Ba2GeBr6 (P31m) by r2SCAN+rVV10, for one domain at 0 K → absolute c-axis piezoelectric strain coefficient d_33 0.9 pC/N
B3 Na3 O9 Sm2 (No. 46) by r2SCAN, for one domain at 0 K → absolute c-axis piezoelectric strain coefficient d_33 4.1 pC/N
K1 Na1 O3 Ti1 (No. 107) by r2SCAN, for one domain at 0 K → absolute c-axis piezoelectric strain coefficient d_33 4.0 pC/N
Cu1 Dy3 Ge1 Se7 (No. 173) by r2SCAN, for one domain at 0 K → absolute c-axis piezoelectric strain coefficient d_33 61.0 pC/N
O7 Sm3 Ta1 (No. 40) by PBEsol, for one domain at 0 K → absolute c-axis piezoelectric strain coefficient d_33 39.0 pC/N
Ho1 Na1 O6 Ti2 (No. 11) by a symmetry test for piezoelectricity → absolute c-axis piezoelectric strain coefficient d_33 0.0 pC/N, maximum electromechanical coupling coefficient k_t² 0.0 %, largest d_33 over all crystal orientations 0.0 pC/N, e_33,max 0.00 C/m2, maximum effective transverse piezoelectric coefficient e31,f 0.00 C/m2, piezoelectric voltage coefficient g_33 along the direction of its maximum 0 mV m/N
H2O (Cmc21) by r2SCAN, for one domain at 0 K → absolute c-axis piezoelectric strain coefficient d_33 11.7 pC/N
gamma-MgH2 (No. 60) by a symmetry test for piezoelectricity → absolute c-axis piezoelectric strain coefficient d_33 0.0 pC/N, maximum electromechanical coupling coefficient k_t² 0.0 %, largest d_33 over all crystal orientations 0.0 pC/N, e_33,max 0.00 C/m2, maximum effective transverse piezoelectric coefficient e31,f 0.00 C/m2, piezoelectric voltage coefficient g_33 along the direction of its maximum 0 mV m/N
Cs3InGe3Cl12 (R3m) by r2SCAN+rVV10, for one domain at 0 K → absolute c-axis piezoelectric strain coefficient d_33 13.0 pC/N
Li3Al3SiCl16 (P-43n) by r2SCAN, for one domain at 0 K → absolute c-axis piezoelectric strain coefficient d_33 0.0 pC/N
V2O5 (Pna21) by r2SCAN, for one domain at 0 K → absolute c-axis piezoelectric strain coefficient d_33 15.1 pC/N
Dy1 Na1 O6 Ti2 (No. 146) by r2SCAN, for one domain at 0 K → absolute c-axis piezoelectric strain coefficient d_33 23.2 pC/N
I3 P1 Zn3 (No. 6) by r2SCAN+rVV10, for one domain at 0 K → absolute c-axis piezoelectric strain coefficient d_33 6.6 pC/N
alpha-NaVO3 (C2/c) by a symmetry test for piezoelectricity → absolute c-axis piezoelectric strain coefficient d_33 0.0 pC/N, maximum electromechanical coupling coefficient k_t² 0.0 %, largest d_33 over all crystal orientations 0.0 pC/N, e_33,max 0.00 C/m2, maximum effective transverse piezoelectric coefficient e31,f 0.00 C/m2, piezoelectric voltage coefficient g_33 along the direction of its maximum 0 mV m/N
KNa2(IO3)3 (P3c1) by r2SCAN, for one domain at 0 K → absolute c-axis piezoelectric strain coefficient d_33 38.1 pC/N
N1 O1 Ta1 (No. 109) by r2SCAN, for one domain at 0 K → absolute c-axis piezoelectric strain coefficient d_33 2.1 pC/N